Calculated properties

r²SCAN molecular dynamics predicts that the recoil ejection of O from the surface of rearranged form of fluorinated β-Ga2O3(010), with terminal F and bridging F (kick along the outward normal to the O atom, which has 3 O-Ga bonds to the surface and lies 1.75 Å below the highest atom, 1.37 nm² cell at 0 K) (remark: not checked against measurements) has an Eth for recoil ejection of 9.41 eV and a recoil threshold in units of the frozen-atom removal energy of 1.18.

r²SCAN molecular dynamics gives the recoil ejection of SiBr3 from the surface of pristine Si(100) in the p(2×2) buckled-dimer reconstruction after an uptake of 10.2 Br atoms nm⁻² (whole SiBr3 group kicked along the outward surface normal, 1 Si–Si bond to the surface, group's Si atom 1.15 Å below the topmost atom, 1.18 nm² cell, 0 K) (remark: this method missed its lab check on differences between elements' cohesive energies; the threshold for a recoil of one of its atoms alone could be quite different) an Eth for recoil ejection of 2.55 eV and a recoil threshold in units of the frozen-atom removal energy of 1.11.

r²SCAN molecular dynamics predicts that the recoil ejection of S from the surface of rearranged form of bare monoclinic HfO2(001), then modified (O replaced by S: 2.8 per nm²) (kick along the outward normal to the S atom, which has 2 S-Hf bonds to the surface and is outermost, 1.06 nm² cell at 0 K) (remark: not checked against measurements) has an Eth for recoil ejection of 8.40 eV and a recoil threshold in units of the frozen-atom removal energy of 1.06.